Calculated properties

## tetragonal AsMn<sub>2</sub>RbSe [I-4m2]
SCAN results
remark: not the ground state; doubtful: it includes the strain energy of another functional's geometry
formation energy per atom: -0.44 eV atom⁻¹

## Ti4Al2CN [P-3m1]
TPSS results
remark: doubtful: it includes the strain energy of another functional's geometry
formation energy per atom: -1.00 eV atom⁻¹

## trigonal Cd<sub>6</sub>SSe<sub>5</sub> [P3m1]
DFT-PBE results
formation energy per atom: -0.62 eV atom⁻¹

## triclinic nickel niobium oxide (NiNb<sub>2</sub>O<sub>6</sub>) [P-1]
vdW-DF-C09 results
remark: doubtful: it includes the strain energy of another functional's geometry
formation energy per atom: -2.36 eV atom⁻¹

## HfTe2 [P-3m1]
PBE+D3(BJ) results
formation energy per atom: -0.82 eV atom⁻¹

## orthorhombic Cd-Al compound Cd<sub>5</sub>Al<sub>3</sub> [F222]
PET-OMat-S (machine-learned potential) results
formation energy per atom: 0.13 eV atom⁻¹

## Si5Ge3Sn2 [R3m]
PET-OMAD-S (machine-learned potential) results
formation energy per atom: 0.10 eV atom⁻¹

## Y3TlZnP4 [P-43m]
BLYP results
formation energy per atom: -0.98 eV atom⁻¹

## tetragonal Ti-Co-Al compound Ti<sub>2</sub>CoAl [P4/mmm]
DFT-PBE results
formation energy per atom: -0.35 eV atom⁻¹

## trigonal Cu<sub>2</sub>SeTe [P3m1]
DFT-r2SCAN results
remark: doubtful: it includes the strain energy of another functional's geometry
formation energy per atom: -0.08 eV atom⁻¹

## orthorhombic vanadium sulfide (V<sub>2</sub>S<sub>5</sub>) [Cmmm], optimized from a Cmmm geometry
DFT (LDA) results
formation energy per atom: -0.62 eV atom⁻¹

## Pb3SSeTe [I4mm]
DFT-PBE results
formation energy per atom: -0.48 eV atom⁻¹

## trigonal indium gallium aluminum phosphide (InGaAlP<sub>3</sub>) [P3m1]
DFT-r2SCAN results
formation energy per atom: -0.51 eV atom⁻¹

## CdMnTi2O6 [R-3], R-3 order with 100% unlike pairs
RPBE results
formation energy per atom: -2.32 eV atom⁻¹

## trigonal AsGa<sub>6</sub>P<sub>2</sub>Sb<sub>3</sub> [P3m1]
DFT (LDA) results
remark: doubtful: it includes the strain energy of another functional's geometry
formation energy per atom: -0.21 eV atom⁻¹

## orthorhombic hafnium zirconium molybdenum oxide (Hf<sub>2</sub>ZrMoO<sub>8</sub>) [Amm2]
DFT-PBE results
formation energy per atom: -3.00 eV atom⁻¹